Crystal, Symmetry, Theory, Remark, Result
RuZrSc2, Immm, r²SCAN, -, heat of formation -0.35 eV atom⁻¹
SrCaCuP2O8, P-1, r²SCAN, -, distance to the convex hull 23 meV per atom; crystal binding energy relative to isolated atoms 5.52 eV atom⁻¹; ρ_calc 3.90 g/cm3
Bi5AuBa8, I-4, r2SCAN+rVV10, -, energy separation between the two highest valence bands 0.01 eV
MoNbSi, Pnma, r²SCAN, -, magnitude of C_Q(Mo) 2.56 MHz; highest nuclear quadrupole resonance frequency of molybdenum 0.718 MHz; EFG V_zz (Si) -1.87 ×10²¹ V/m²; η_Q(Si) 0.33
La7NiRh4, Cm, r²SCAN, -, C11 85.5 GPa; C12 49.5 GPa; C13 38.7 GPa; C22 88.7 GPa; C23 39.4 GPa; C33 77.9 GPa
Tl3PO4, P63, r²SCAN, -, C11 21.1 GPa; C12 4.0 GPa; C13 12.4 GPa; C33 39.2 GPa; C44 16.4 GPa
CoNi3, Cmmm, r²SCAN, -, volume 10.6 Å³ per atom
In2LiNaTe4, I-4, r2SCAN+rVV10, -, electron effective mass 0.27 m_e
Ag2Rh3Ca8, Cmmm, r²SCAN, -, real part of the dielectric function at 633 nm -8.5; ε_2 at 633 nm 12
Ga2HgTeSe3, P1, r2SCAN+rVV10, -, distance to the convex hull 16 meV per atom; crystal binding energy relative to isolated atoms 3.01 eV atom⁻¹; ρ_calc 6.16 g/cm3; formation energy E_f calculated with spin–orbit coupling (SOC) -0.528 eV atom⁻¹
La6CmO12, R-3, r²SCAN, -, distance to the convex hull 0.0 meV per atom; crystal binding energy relative to isolated atoms 6.65 eV atom⁻¹; ρ_calc 6.70 g/cm3; M_tot 4 μB per formula unit; formation energy E_f calculated with spin–orbit coupling (SOC) -3.445 eV atom⁻¹
In4Pt3Ba, P4/mmm, r²SCAN, "metallic, and in good metals electrons carry most of the heat", bulk-to-shear modulus ratio 3.56; longitudinal elastic wave velocity (v_l) 3.44 km s⁻¹; transverse sound velocity 1.56 km s⁻¹; mean sound velocity v_m 1.76 km s⁻¹; Θ_D 183 K; minimum lattice thermal conductivity κ_min 0.45 W m⁻¹ K⁻¹
Ru3Nb, I4/mmm, r²SCAN, -, absorptive part of the interband relative permittivity at 3 eV 24; absorptive part of the interband relative permittivity at 5 eV 9.6
Ag2As2O7, C2/m, r2SCAN shifted to the HSE06 gap, -, "n (λ = 589 nm, E at 32° to a) 2.10; n at 589 nm along the indicatrix axis 50° from the crystallographic c axis 3.08; real part of the refractive index for E ∥ b at 589 nm 4.70"
InTaTiC, P-3m1, r²SCAN, -, DOS(E_F) (with SOC) 0.33 per eV per atom
AlPdFeHf, F-43m, r²SCAN, -, first-neighbor distance r(Fe–Al) 2.70 Å; first-neighbor distance r(Hf–Fe) 2.70 Å; first-neighbor distance r(Pd–Al) 2.70 Å